Simulation summary

DFT (r2SCAN) run on RbPbF3 (R3c) finished: density = 5.66 g/cm³, energy above competing phases = 15 meV/atom, cohesive energy = 3.93 eV/atom